At the r²SCAN level, TiSn9O20 (C2/m) (at 600 K) shows a lattice thermal conductivity along the a axis of 12 W/mK, a lattice thermal conductivity κl in the b direction of 11 W/mK and a phonon thermal conductivity parallel to c of 10 W/mK.
According to r²SCAN, Na2PtS2 (Cmc2_1) (at 300 K) has a median group velocity vg of the heat carriers in the most thermally resistive direction of 1.3 km/s and a median lifetime of heat-carrying phonons along the direction of lowest thermal conductivity of 10 ps.
At the r²SCAN level, Mo2C (Pbcn) shows a volume of 12.4 A^3/atom.
According to r²SCAN + SOC, p-type carriers in rhombohedral beta-copper thiocyanate has a peak thermoelectric power factor per relaxation time at 300 K of 9.5 ×10¹⁰ W/(m K² s), a peak thermoelectric power factor per relaxation time at 600 K of 26 ×10¹⁰ W/(m K² s) and a peak thermoelectric power factor per relaxation time at 900 K of 46 ×10¹⁰ W/(m K² s).
According to HSE06 + SOC, electrons in 2H-MoSeS (P63mc) has a Seebeck coefficient at 900 K and a carrier concentration of 1e+18 cm⁻³ of -759 uV/K, a Seebeck coefficient at 900 K and a carrier concentration of 1e+19 cm⁻³ of -563 uV/K, a Seebeck coefficient at 900 K and a carrier concentration of 1e+20 cm⁻³ of -366 uV/K and a Seebeck coefficient at 900 K and a carrier concentration of 1e+21 cm⁻³ of -178 uV/K.
According to HSE06 + SOC, holes in SrAl2O4 (C2) (remark: The holes are so heavy that they may hop rather than move in bands, which the calculation assumes) has a peak thermoelectric power factor per relaxation time at 300 K of 10 ×10¹⁰ W/(m K² s), a peak thermoelectric power factor per relaxation time at 600 K of 11 ×10¹⁰ W/(m K² s) and a peak thermoelectric power factor per relaxation time at 900 K of 11 ×10¹⁰ W/(m K² s).
At the r²SCAN+U and HSE06 level, AgCuCr2O4 (P-6m2) (remark: signs depend on the cell's orientation) shows a piezoelectric modulus e22 of 0.00 C m⁻².
According to r²SCAN, L12 NbZn3 (Pm-3m) has a 1D u_rms(Nb) at 0 K of 0.033 Å and a 1D u_rms(Zn) at 0 K of 0.042 Å.
According to r²SCAN+rVV10, GeSe (R-3m) (at 300 K) has a median vg (heat carriers, highest-κ direction) of 1.7 km/s and a median lifetime of heat-carrying phonons along the direction of highest thermal conductivity of 11 ps.
According to r²SCAN+U, SrLaMnWO6 (I-4) (remark: has imaginary modes) has a most negative phonon frequency of -115 cm^-1 and a maximum phonon frequency of 809 cm^-1.
According to HSE06 + SOC, tungstenite (tungsten disulphide) (P6_3/mmc) has an intrinsic charge-carrier density (ni, 900 K) of 9.7e+15 per cm³.
At the r²SCAN level, Nd2Fe2O3Se2 (I4/mmm) shows a 1D u_rms(Nd) at 0 K of 0.033 Å, a 1D u_rms(Fe) at 0 K of 0.049 Å, a 1D u_rms(O) at 0 K of 0.058 Å and a 1D u_rms(Se) at 0 K of 0.043 Å.